Calculated properties

* Zr2Ga (I4/mcm), (101) surface, 10.5 Å film: LDA electron work function 3.9 eV
* Al3 N2 P1 (P3m1): PET-OMat-S (machine-learned potential) G_VRH 71.53 GPa, Young's modulus (Voigt–Reuss–Hill average) 181.1 GPa, elastic stiffness coefficient c11 213.6 GPa, elastic stiffness coefficient c12 71.25 GPa, elastic stiffness coefficient c13 83.17 GPa, elastic stiffness coefficient c33 265.8 GPa
* Al1 Ga1 N1 P1 (R3m), (11-20) surface plane, 7.0 Å thick: PET-MAD-S 1.6 (machine-learned potential) surface formation energy 0.6 J m-2
* molybdenum disilicide (Fmmm), substitutional vanadium impurity at the molybdenum site, doped at 1 in 9, biaxially strained by +0.75% in the (110) plane: GGA-PBE lattice constant a 4.522 angstrom, lattice parameter b 4.582 angstrom, lattice parameter c 7.928 angstrom, doped-site bond distance d_avg, averaged over the 10 nearest neighbours 2.607 angstrom, relative change in volume per atom -0.308 %
* N5 Sc1 V4 (P4/mmm): GGA-PBE DOS within ~0.4 eV of EF 0.597 states/eV per atom
* Ge1 N2 O1 Si1 (Cc), (0 1 0) surface plane, 5.6 Å thick: GGA-PBEsol VBM depth below vacuum 6.4 eV
* 2H-SnS2 (P-3m1), sheet, 3 layers: PBE+D3 VBM depth below vacuum 6.7 eV; vs measured: SnS2 (P-3m1): ionisation energy 6.44 eV (single crystal, 300 K, slight surface contamination, possible band bending, XPS)
* ordered NiGe0.5Si0.5 (P21/m), (0 1 0) surface plane, 3.4 Å thick: LDA electron work function 4.7 eV
* ordered K0.5Na0.5F (R-3m), (11-20) surface plane, 3.5 Å thick: GGA-PBEsol surface formation energy 0.4 J m-2
* Au1 Hf2 (I4/mmm), substitutional zirconium impurity at the hafnium site (Zr_Hf), doped at 1 in 18, biaxially strained by -0.75% in the (001) plane: AM05 DOS within ~0.4 eV of EF 0.490 states/eV per atom
* Al1 Ga2 O6 Sc1 (R3), substitutional magnesium impurity at the gallium site (Mg_Ga) (site 2 of 2), sublattice concentration 1/8: optB88-vdW net spin magnetic moment per cell 0.998 μ_B, maximum local spin moment 0.082 μ_B
* ordered Mg0.25Zn0.75O (Amm2), (0 1 0) surface plane, 4.0 Å thick: PBE+D3 electron work function 5.6 eV